Computed values

| compound | symmetry | system | method | remark | highest-frequency Γ mode without LO–TO splitting [1/cm] |
|---|---|---|---|---|---|
| tetragonal RuNiAl2 | No. 123 | (001) plane strained biaxially by -3% | PBE | without LO-TO splitting | 359 |
| L12 Co3Pt | - | at 10 gigapascals | SevenNet-l3i5 (machine-learned potential) | without LO-TO splitting | 246 |